DFT results

When C5H5Cl3GaN [P21/c, no. 14] is calculated with HSE06+D3(BJ), the compression modulus is 10 GPa.